- Si₃N₄ on polar-face GaN, N vacancy (charge +3; 6.0 Å into the GaN from the interface at the N face (000-1) of GaN; nearest its centre are Ga at 2.4 Å, Ga at 2.4 Å and Ga at 2.4 Å) in a stack: PBEsol on HSE06 geometries (remark: atoms' shifts narrowly missed their lab check; one small model of the interface) defect-induced Ga 2p XPS binding energy shift in the initial-state approximation, averaged over 4 atoms located 2.4 Å from the center of the defect 1.94 eV, defect-induced N 1s XPS binding energy shift in the initial-state approximation, averaged over 2 atoms located 3.1 Å from the center of the defect 1.35 eV, Ga 2p ΔBE due to the defect (initial state, single atom, r = 3.2 Å from the defect centre) 1.16 eV, average initial-state N 1s BE shift due to the defect for the 6 atoms in the lower-valued of 2 groups 3.2 Å from its center 1.29 eV, mean defect-induced chemical shift of the nitrogen 1s binding energy (initial state, 4 atoms, higher-valued of 2 environments at 3.2 Å from the defect centre) 1.33 eV
- As-terminated In₀.₅Ga₀.₅As(001) capped with Al₂O₃, regular As-As bond with added 2 H (charge 0; 1.2 Å into the In0.5Ga0.5As from the interface; nearest its centre are As at 1.2 Å, H at 1.4 Å and In at 2.5 Å) in a stack: PBEsol on HSE06 geometries (remark: atoms' shifts narrowly missed their lab check; one small model of the interface; the alloy is an ordered stand-in; atoms move off their sites) Ga 2p ΔBE due to the defect (initial state, single atom, r = 4.2 Å from the defect centre) 0.05 eV, O 1s ΔBE due to the defect (initial state, single atom, r = 4.5 Å from the defect centre) 0.01 eV, As 3d ΔBE due to the defect (initial state, single atom, r = 4.7 Å from the defect centre) 0.13 eV, O 1s ΔBE due to the defect (initial state, single atom, r = 5.0 Å from the defect centre) 0.02 eV, Al 2p ΔBE due to the defect (initial state, single atom, r = 5.4 Å from the defect centre) 0.29 eV, As 3d ΔBE due to the defect (initial state, single atom, r = 5.5 Å from the defect centre) 0.13 eV